With HSE06//r²SCAN+rVV10, we obtain for the removal of one surface atom as SiF(g) on clean p(2×2)-reconstructed Si(100) surface with asymmetric (buckled) dimers after uptake of 3.4 HF/nm² (1.18 nm² surface cell) (remark: not checked against measurements; an upper bound) an energy required for removal at the least strongly held site found, any ligands being taken from the surface of 6.16 eV.